Computed values

* orthorhombic W2NbCN2 (space group Amm2, No. 38): PET-OMAD-S (machine-learned potential) bulk modulus 342 GPa
* trigonal TaBrCl (space group P3m1, No. 156): rVV10 bulk modulus 47 GPa
* tetragonal AuNiTe (space group P4/nmm, No. 129): DFT-PBEsol bulk modulus 113 GPa
* NaBTiO4 (space group I-4): HISS bulk modulus 67 GPa
* Zr4AgZn (space group P4/mmm): MACE-MPA-0 (machine-learned potential) bulk modulus 100 GPa
* monoclinic Ti2SnZrTe8 (space group C2/m, No. 12): rVV10 bulk modulus 32 GPa
* tetragonal HgCaF4 (space group P4/mmm, No. 123): DFT-PBEsol bulk modulus 95 GPa
* cubic ScSr2PO6 (space group Fm-3m, No. 225): DFT-PBEsol bulk modulus 184 GPa
* monoclinic Ag2Y2SeS3 (space group Cm, No. 8): DFT-PBEsol bulk modulus 56 GPa
* hexagonal GaTa4C2P (space group P-6m2, No. 187): hybrid DFT (HSE06) bulk modulus 227 GPa
* cubic AlPdAuZr (space group F-43m, No. 216): DFT-PBEsol bulk modulus 159 GPa
* triclinic Bi2Zn3CaN6 (space group P1, No. 1): DFT-PBEsol bulk modulus 116 GPa